Calculations on Ba₂Pu₃O₈ (space group C2/m) with r2SCAN yield a nearest neighbours (Pu–O) of 2.20 Å and a nearest neighbours (Ba–O) of 2.64 Å.